First-principles data

Formula; Space group; Method; Silver electric field gradient (Vzz) [×10²¹ V/m²]; Ag-site field-gradient asymmetry parameter; Radium electric field gradient (Vzz) [×10²¹ V/m²]; Ra-site field-gradient asymmetry parameter; Tellurium electric field gradient (Vzz) [×10²¹ V/m²]; Te-site field-gradient asymmetry parameter
AgRaTeF; P4/nmm, no. 129; r2SCAN+rVV10; -0.55; 0.00; 12.7; 0.00; 3.94; 0.00